Computed values

* corundum-type In$_2$O$_3$(0001) (R$\bar{3}$c, no. 167), slab thickness = 7.3 Å: revPBE (remark: doubtful: it includes the strain energy of another functional's geometry) surface energy 0.95 J m-2
* rutile-type SiO$_2$(1 1 0), slab thickness = 9.0 Å: SevenNet-0 (machine-learned potential) surface energy 1.25 J m-2 [measured: SiO2 (amorphous): mean surface energy 0.26 J/m² (siloxane (Si-O-Si) surface)]